Q: What does ωB97X-D3(BJ) give for gaseous Mo(CF3)F5⁻ (doublet, anion of: pentafluoro(trifluoromethyl)molybdenum)?
A: The ∠(F–Mo–F)_max is 174 deg.

Q: What does ωB97X-D3(BJ) give for gaseous Mo(vinyl)F5⁻ (doublet, anion of: pentafluoro(vinyl)molybdenum)?
A: The ∠(F–Mo–F)_max is 171 deg.

Task: estimate the ωB97X-D3(BJ) result for gaseous MoF4Cl2⁻ (doublet, anion of: dichlorotetrafluoromolybdenum).
Answer: ∠(F–Mo–F)_max 180 deg